Sr2LuFeO6 [Fm-3m] was studied in GGA-PBEsol (remark: not the ground state), where its energy of formation equals -2.57 eV per atom.
NaLiS [P4/nmm] was studied in r2SCAN+D3(BJ) (remark: doubtful: it includes the strain energy of another functional's geometry), where its energy of formation equals -1.48 eV per atom.
Within RPA@r2SCAN, Mg2PH [#166] is found to have an energy of formation of -0.57 eV per atom.
LaPt2Al2B [P4/mmm] was studied in vdW-DF, where its energy of formation equals -0.70 eV per atom.